| formula | space group | functional | spin moment of V [μB] |
|---|---|---|---|
| D022 VAl$_{3}$ | I4/mmm, #139 | rev-vdW-DF2 | 0.00 |